| Formula | Symmetry | System | Theory | Result |
|---|---|---|---|---|
| MgIn2O4 | P4122 | - | r²SCAN | static dielectric constant ε_0 10.1 |
| triclinic Cu1 F6 Pb1(0 1 0) surface | #2 | - | r²SCAN+U+rVV10 | ionization energy 9.56 eV |
| tetragonal Cd1 Pd5 S1(0 0 1) surface | #123 | slab: large | RPBE | oxygen adsorption energy calculated with the RPBE functional 1.32 eV; E_ads of OH (RPBE) 0.97 eV; E_ads(O) − E_ads(OH) (RPBE) 0.35 eV |
| rhombohedral Ge1 In1 Se3 | #148 | - | r²SCAN+rVV10 | enthalpy of formation -0.52 eV per atom |